DFT results

| crystal | space group | method | result | measured |
|---|---|---|---|---|
| Al1 As1 Ga1 Sb1 | #26 | PBEsol | incompressibility 60 GPa | - |
| 4H-carborundum | #186 | HSE06 | calculated smallest valence-to-conduction band gap at the same k-point 4.410 eV; mh* (harmonic average over directions) 0.583 m₀ | hole mass = 1 m_e (4H, density-of-states); SiC (cubic, F-43m): smallest direct gap = 6.0 eV (300 K) |